Al2 Ga2 Ge1 O8 (space group C2/m, no. 12) by MACE-MPA-0+D3(BJ) (machine-learned potential) => formation energy -2.49 eV/atom
Cu3 In2 O6 Sc1 (space group C2/m, no. 12) by PBEsol => bulk modulus 137 GPa
ZrGa2-type TiAl$_{2}$(100) surface, 3.9 Å slab by r2SCAN => work function 4.25 eV
S3 Se1 W2 (space group P$\bar{6}$m2, no. 187), neutral sulfur vacancy defect ($\mathrm{v_{S}}$) (site 3 of 3), 36-site supercell by PBE+D3(BJ) => mean outward shift of the defect site's first shell of neighbours -0.029 Å, largest shift of a host atom 0.030 Å
Ir1 Rh5, thin film exposing the (100) face, film thickness ~13 Å, {111}-oriented with respect to the parent cubic axes by r2SCAN => work function 5.07 eV
B3 N2 P1 (space group P3m1, no. 156) by MACE-MPA-0 (machine-learned potential) => formation energy -0.52 eV/atom
Li1 Na1 O6 Ta2 (space group Cmmm, no. 65) by LDA => hole mass (harmonic mean over directions) 1.691 m_e, shear modulus (Hill average) 114.8 GPa, Young's modulus (Hill average) 279.2 GPa, highest zone-centre vibration of the computed cell 919.4 cm⁻¹
Ni1 Si1(110) surface (space group Pmmn, no. 59), 8.9 Å slab by PW91 (remark: doubtful: it includes the strain energy of another functional's geometry) => surface energy 0.87 J/m2
As1 Ga1 In4 P4 (space group Cm, no. 8) by PET-OMat-S+D3(BJ) (machine-learned potential) => lowest optical phonon at the zone centre (negative if imaginary) 47.24 cm⁻¹
In10Al2AsPSb10 (space group P1) by MACE-MPA-0 (machine-learned potential) => longitudinal speed of sound in a polycrystal 3.636 km/s, transverse speed of sound in a polycrystal 1.891 km/s, elastic Debye temperature 195.3 K
CuPt-ordered InGaAs$_{2}$ (space group R3m, no. 160), mercury substitutional on indium ($\mathrm{Hg_{In}}$), 1/7 substitution by PBE+D3(BJ) (remark: doubtful: it includes the strain energy of another functional's geometry) => substitution energy 1.20 eV
As1 Ga1 In1 P1(11$\bar{2}$0) surface (space group P3m1, no. 156), 6.2 Å slab by HSE06@PBE => ionization energy 5.77 eV